DFT results

Within RS-DDH, Sr2OPo [P4/nmm, No. 129] (strained +4.5% in shear between [001] and [110]) is found to have a computed band gap of 2.9 eV.
Cu2CdSnS2Te2 [Fmm2, No. 42] (pressure: 2 GPa) was studied in HSE12s, where its computed band gap equals 0.7 eV.
Within DFT-PBEsol, K4OCl2 [I4/mmm, No. 139] is found to have a volume of 29 Å³/atom.
Cs2TiBr5I [I4mm, No. 107] (biaxially strained by +1% in the (110) plane) was studied in DFT-PBEsol (remark: doubtful), where its mean electronic relative permittivity equals 4.387 and its long-wavelength refractive index (mean over directions) equals 2.095.
ScPtNiCu [Pmmm, No. 47] was studied in DFT (LDA), where its energy of formation equals -0.7 eV/atom.
B4N2PAs [R3m, No. 160] was studied in DFT-HSE06, where its energy of formation equals -0.1 eV/atom.
Within HSE12+SOC, alpha-lead dioxide [Pbcn, No. 60] (+1% strain applied along the [100] axis) is found to have a computed smallest direct gap of 0.830 eV, an energy relative to the unstrained cell of 0.446 meV/atom and a uniaxial stress, positive in tension of 1.070 GPa.
GeSiCSn [P-4m2, No. 115] was studied in DFT-r2SCAN, where its energy of formation equals 0.5 eV/atom.